r2SCAN predicts that an O atom (bonded to 4 Zn; 3.12 Å from the defect) at an O vacancy (charge 0; the missing O was bonded to 3 In and 1 Zn; nearest metals Zn at 1.9 Å, In at 2.1 Å, In at 2.2 Å, In at 2.7 Å and Zn at 3.3 Å) in amorphous oxide of In and Zn in the atomic ratio 1:1 (remark: such values missed their lab check; a learned potential made the glass; the structure isn't a minimum in HSE06; it may ionize in a larger cell) has a ¹⁷O C_Q of 2.83 MHz and a ηQ of 0.21. scalar-relativistic ωB97M-V gives a pair of neutral Ge and Re atoms in vacuum (lowest-energy state found, with respect to the isolated atoms) (remark: not checked against measurements) a pair potential V(r) at r = 0.8 Å of 476.4 eV and a pair potential V(r) at r = 0.9 Å of 289.6 eV. r2SCAN gives the vacancy–hydrogen complex (Vac_Si–H_i) in alpha-quartz silicon(IV) oxide in P3221 (charge -1, C1 symmetry, local vibrational mode: the 3rd highest of 3, mainly a stretch of O-O, in a phonon gap) (remark: its lab check passed, but had no case like this; may depend on the cell's size and k-points) an ω_harm of 965 cm-1, a harmonic wavenumber after ¹⁶O → ¹⁸O isotopic substitution of the defect's oxygen of 944 cm-1 and a localized-mode frequency in the harmonic approximation with an O at 1.49 Å from the defect's O labeled as ¹⁸O rather than ¹⁶O of 942 cm-1. ωB97M-V without VV10//ωB97X-D3(BJ) gives gaseous TiCl2(OtBu) (name: (tert-butoxo)dichlorotitanium) a permanent dipole moment (PDM) of 4.13 D.